Simulation summary

According to r²SCAN, CaPd3Bi2 (space group C2/m, #12) has a resistivity–mean free path product along the worst axis of 36.5 ×10⁻¹⁶ Ω m².
According to r²SCAN, NiGe2P3 (space group Imm2, #44) has a resistivity–mean free path product along the worst axis of 39.7 ×10⁻¹⁶ Ω m².
According to r²SCAN, Ti2PdZn3 (space group Fmmm, #69) has a resistivity–mean free path product along the worst axis of 30.5 ×10⁻¹⁶ Ω m².
At the r²SCAN level, Zr3Zn2Ga4 (space group C2/m) shows a resistivity–mean free path product along the worst axis of 39.8 ×10⁻¹⁶ Ω m².